Crystal	Case	Functional	Remark	Binding energy of occupied level 1 (counted from the highest, with levels of like energy grouped) [eV]	Binding energy of occupied level 2 (counted from the highest, with levels of like energy grouped) [eV]	Binding energy of occupied level 3 (counted from the highest, with levels of like energy grouped) [eV]	Binding energy of occupied level 4 (counted from the highest, with levels of like energy grouped) [eV]	Binding energy of occupied level 5 (counted from the highest, with levels of like energy grouped) [eV]	Binding energy of occupied level 6 (counted from the highest, with levels of like energy grouped) [eV]
gaseous SnHI2	name: hydridodiiodotin	G0W0@ωB97X-D3(BJ)//ωB97X-D3(BJ)	not checked against measurements	8.5	9.8	10.1	10.4	10.8	11.3
gaseous MoF5(SMe)	name: pentafluoro(methanethiolato)molybdenum	G0W0@ωB97X-D3(BJ)//ωB97X-D3(BJ)	not checked against measurements	10.7	11.5	13.8	14.1	14.4	14.6
gaseous GeMeI2	name: diiodo(methyl)germanium	G0W0@ωB97X-D3(BJ)//ωB97X-D3(BJ)	not checked against measurements	8.3	9.6	9.9	9.9	10.3	10.8
gaseous CH3CHFCH3	name: 2-fluoropropane	G0W0@ωB97X-D3(BJ)//ωB97X-D3(BJ)	-	12.3	12.3	13.8	14.2	14.4	14.7
gaseous WOF4(OMe2)	name: (dimethyl ether)tetrafluorooxotungsten	G0W0@ωB97X-D3(BJ)//ωB97X-D3(BJ)	not checked against measurements	11.9	13.3	13.4	14.3	14.6	14.6